Calculations on rutile tin(IV) oxide (P42/mnm, tetragonal) (-1.5% uniaxial strain parallel to [001]) with rigid-ion Morse (force field) yield an energy relative to the unstrained cell of 3.035 meV/atom and a uniaxial stress, positive in tension of -5.405 GPa.